At the HSE06 hybrid DFT level, Zr on Al's site next to Zr on Al's site in wurtzite AlN (space group P63mc) (charge +1, spin 1/2, about Cs symmetry, nucleus: Al with 4 N at 1.88 to 1.89 Å, 5.33 Å from the atom with the most spin) shows an e²qQ/h of ²⁷Al of 1.46 MHz, an electric field gradient asymmetry parameter of 0.51, an atomic spin population (Voronoi partitioning) of 0.004 electrons, a PAW-sphere s spin population of the atom of 0.001 electrons and a site-projected net spin of p character (PAW sphere) of 0.001 electrons. According to PBEsol on HSE06 geometries, Pb on Al's site in alpha-Al2O3 (space group R-3c) (charge 0, spin 1/2, about C3 symmetry, nucleus: Al with 6 O at 1.81 to 1.99 Å, 3.17 Å from the atom with the most spin, mean of 3 alike) has an e²qQ/h of ²⁷Al of -4.06 MHz and an atomic spin population (Voronoi partitioning) of 0.000 electrons.